First-principles data

compound; symmetry; case; functional; result
AlAsRu2; P21; (100)-oriented surface; r2SCAN meta-GGA; E_surf 1.57 J m-2
As2FeMn; C2/m; -; r2SCAN meta-GGA; cell volume per atom 16.2 Å³ per atom
Ba3CCsF4N5; P21212; -; G0W0@r²SCAN; bandgap calculated with G0W0 5.62 eV
AlNTi3; Cmcm; (011)-oriented surface; r2SCAN meta-GGA; E_surf 2.16 J m-2